Computed values

| Formula | Case | Theory | Remark | Result |
|---|---|---|---|---|
| amorphous HfO2 surface at a coverage of 6.7 OH per nm² | surface Hf atom (bonded to 6 O, and to Cl of the adsorbate; 3.1 Å below the adsorbate-free surface's top heavy atom) beside intact adsorbed Si2Cl6, coverage 0.84 per nm² | r2SCAN ΔSCF on r2SCAN+rVV10 geometries | its lab check passed, but had no case like this; one small patch, and a learned potential made the glass; at best metastable, as a reacted form is lower; less sure for a transition metal in a compound | XPS chemical shift of Hf 4f7/2 from the substrate component 0.54 eV; initial-state part of BE(Hf 4f7/2) − BE(substrate Hf 4f7/2) 0.54 eV; Hf 4f7/2 core-level shift from the substrate line (final-state part only) 0.00 eV |
| bare NiSi(010), in the setting Pnma, whose b is the shortest axis | Hf atom (bonded to 4 N, and to Si and Ni of the surface) of intact adsorbed Hf(NMe2)4, coverage 0.44 per nm² | PBEsol ΔSCF on r2SCAN+rVV10 geometries | not checked against measurements; the thin slab distorts; the surface is metastable, as it has a lower form; partly dissociated, with a bond stretched by over 18%; less sure for a transition metal in a compound | ΔBE(Hf 4f7/2) + Φ(adsorbate-free surface), relative to Hf coordinated to 4 N in gaseous Hf(NMe2)4 0.42 eV |